First-principles data

When Al_Ta at the (10$\bar{1}$2) twin boundary of WC-type TaN (one solute per 0.69 nm² of boundary area) is calculated with RPBE (remark: not checked against measurements), the E$_{seg}$,min (from a substitutional site in bulk TaN, negative if bound) is -1.07 eV.